Crystal, Theory, Remark, Energy penalty for substitutional occupancy by Al relative to its most stable state there [eV], Energy difference between the substitutional Al–vacancy pair on Mo sites and the most stable state of Al there [eV], "Relative energy of the Al interstitial or interstitialcy, referenced to the most stable Al state there [eV]"
Al transport along the symmetric Σ13 (431)[-111] tilt grain boundary in bcc Mo, RPBE, the same calculation in r2SCAN missed its lab check, 0.00, 1.53, 1.55